A surface Mo atom (bonded to 10 Mo, and to 2 Cl and W of the adsorbate; 0.3 Å above the adsorbate-free surface's top heavy atom; one of 2 alike) beside reacted WCl5 (split into ClW (on Mo) and 4 × Cl (on Mo)) on Mo(110) (clean surface) (at a coverage of 0.89/nm²) was studied in RPBE ΔSCF on r2SCAN+rVV10 geometries (remark: its lab check passed, but had no case like this; other products may be lower), where its Mo 3d5/2 BE (vs. EF, one-point calibration to experiment) equals 227.87 eV and its XPS chemical shift of Mo 3d5/2 from the substrate component equals -0.02 eV. Within r2SCAN meta-GGA, interstitial H in amorphous In-Ga oxide (In:Ga = 1:2) (charge +1, as a hydroxyl whose O is bonded to Ga at 1.90 Å, Ga at 2.15 Å, In at 2.59 Å, with the next O 1.7 Å from H) (remark: a learned potential made the glass; this method's wavenumbers just missed their lab check) is found to have a harmonic O–H bond-stretching wavenumber of 3292 1/cm, a d(O–H) of 0.986 angstrom and a Bader net charge on hydrogen of 0.62 e. Within RPBE//r2SCAN+rVV10, the reaction Al* + 3 F* + CH4(g) → Al vacancy + AlF2(CH3)(g) + HF(g) at a top Al atom (originally bonded to 5 F) on α-AlF3(01-12), 5c site (surface area of 1.92 nm² per cell) (remark: r2SCAN+rVV10 missed its lab check on which materials etch) is found to have a net reaction energy per atom removed of 4.87 eV. An O atom (bonded to 1 In and 2 Ga; 2.99 Å from the defect) at an O vacancy holding one H (charge -1; as H on metal; the missing O was bonded to 1 In, 1 Ga and 1 Zn; nearest metals In at 2.0 Å, Zn at 2.0 Å, Ga at 2.0 Å, Ga at 3.0 Å and Zn at 3.7 Å) in InGaZnO4 in a low-density amorphous state at 4.75 g/cm³ was studied in r2SCAN meta-GGA (remark: not checked against measurements; a learned potential made the glass; it may ionize in a larger cell; metals trap two of the electrons, and in HSE06 such forms are almost never as stable as charge +1; without the cell's charged background, about 0.2 eV higher per unit of positive charge; with the core hole its sign may differ), where its initial-state O 1s binding energy relative to the average for oxygen in the defect-free film equals 0.03 eV and its initial-state O 1s core-level binding energy shift relative to the same atom in the defect-free structure equals -0.07 eV. Within rev-vdW-DF2, the surface reaction cyclo[CH(O)CHCHCHCH](a) → CHCHCHCHCHO(a) on the Ru(0001) facet (remark: not checked against measurements) is found to have a ΔrE for separately adsorbed species of -0.54 eV. the gas-phase reaction e + ReO2Cl → ReO2 + Cl⁺ + 2e was studied in PBE0-D3(BJ)//ωB97X-D3(BJ) (remark: not checked against measurements), where its reaction threshold energy from thermochemistry at 0 K equals 17.64 eV. Au (Fm-3m) (in shear on (110) along [001], other stresses relaxed) was studied in r2SCAN meta-GGA (remark: past the first instability in r2SCAN), where its separation of the neighboring gold atoms pulled apart most when sheared to 10.5% strain equals 3.061 angstrom, its separation of the neighboring gold atoms pulled apart most when sheared to 12.2% strain equals 3.091 angstrom, its separation of the neighboring gold atoms pulled apart most when sheared to 14% strain equals 3.123 angstrom, its separation of the neighboring gold atoms pulled apart most when sheared to 15.8% strain equals 3.157 angstrom and its separation of the neighboring gold atoms pulled apart most when sheared to 17.5% strain equals 3.192 angstrom. the displacement of 2 H2O from aqueous [Ru(H2O)6]³⁺ by one C5HF6O2⁻ anion to form [Ru(C5HF6O2)(H2O)4]²⁺ (ligand, in any protonation state: hexafluoroacetylacetonate) was studied in LC-ωPBE-D3(BJ)/SMD//B3LYP-D4 with no outer waters (remark: the same calculation in ωB97M-V/SMD missed its lab check; the method's mean absolute error on like measurements is 8.8 log units), where its log10 of the complex formation constant at 25 °C equals 14.8. Within r2SCAN on r2SCAN+rVV10 geometries, the reaction Si-O + HCl → Si-Cl + H-O of one molecule with one Si-O bond in porous carbon-doped oxide (SiCOH) with a methyl-to-silicon ratio of 2:3 (Si27C18O45H54 supercell) (attack on Si bonded to 4 O, cleaving one typical 1.61 Å bond to O that bridges 2 Si at 149°) (remark: the same calculation in r2SCAN+rVV10 missed its lab check on reaction energies; the glass is a bond-switching model) is found to have a reaction energy ΔE referenced to the isolated molecule and the bare glass, negative if favorable of 0.82 eV. Within rev-vdW-DF2, PtCl adsorbed on Si-terminated PtSi(011) (axes b < a < c) is found to have a net adsorbate charge (Bader partitioning of the electron density) of -0.93 e, a Δφ on adsorption at 1.58 nm² per adsorbate of 0.50 eV and a wavenumber of the stiffest harmonic adsorbate mode of 356 1/cm. the gas-phase ion-pair formation e⁻ + GaMe3(C2H4) → GaMe3⁻ + C2H4⁺ + e⁻ was studied in r2SCAN-D4//ωB97X-D3(BJ) (remark: not checked against measurements), where its reaction threshold energy from thermochemistry at 0 K equals 10.46 eV. Rh(111) with adsorbed CH3I was studied in rev-vdW-DF2, where its shortest adsorbate-to-substrate I–Rh bond distance equals 2.65 angstrom, its r(C–H) within the adsorbate equals 1.09 angstrom and its r(C–I) within the adsorbate equals 2.24 angstrom. Within HSE06 hybrid DFT, N on O's site in amorphous In-Ga-Zn oxide (In:Ga:Zn = 2:1:3) (at an O site originally bonded to In at 2.10 Å, In at 2.10 Å, Zn at 2.17 Å, In at 2.26 Å) (remark: a learned potential made the glass; not checked against measurements, and a related check on crystals missed; the RPA puts such levels lower in energy; one site in one model) is found to have a (-1/+1) CTL below the CBM of 0.49 eV. Within r2SCAN+rVV10, iPrOH adsorbed on amorphous Al2O3 with 7.2 F per nm² (non-dissociative adsorption, θ = 0.90 nm⁻²) (remark: one small patch, and a learned potential made the glass; the surface is metastable, as it has a lower form) is found to have a shortest O(adsorbate)-Al(surface) bond length of 1.90 angstrom, a maximum change in C–O bond length upon adsorption of 0.061 angstrom, a maximum change in C–H bond length upon adsorption of -0.011 angstrom and a largest-magnitude change in C-C bond length on adsorption (signed) of -0.011 angstrom. Within HISS, substitutional Ru on the Al site (RuAl) in wurtzite aluminium nitride (P6_3mc) (total magnetic moment 1 μB for q = 0 and 2 μB for q = -1) (remark: the spin is unsure) is found to have a mass-weighted displacement ΔQ between charge states 0 and -1 of 1.04 amu^½ Å and a maximum atomic displacement between charge states 0 and -1 of 0.14 angstrom. chain-C6 adsorbed on Si-terminated NbSi2(10-12) (chain-C6: a chain of bare carbon atoms) was studied in rev-vdW-DF2, where its shortest adsorbate-to-substrate C–Si bond distance equals 1.84 angstrom, its shortest adsorbate-to-substrate C–Nb bond distance equals 2.21 angstrom and its longest carbon-carbon bond length in the adsorbate equals 1.47 angstrom.